Computed values

| formula | space group | theory | remark | net magnetic moment [μB per atom] |
|---|---|---|---|---|
| Zr$_3$Te$_2$S$_4$ | P3m1 | r²SCAN+rVV10 | - | 0.0 |
| HgAs$_2$ | I4$_1$22 | r²SCAN+D4 | - | 0.0 |
| SrBeS2 | I-42d | HSE06 | - | 0.0 |
| HoInTe$_2$ | R$\bar{3}$m | r²SCAN+rVV10 | 4f moments left out | 0.0 |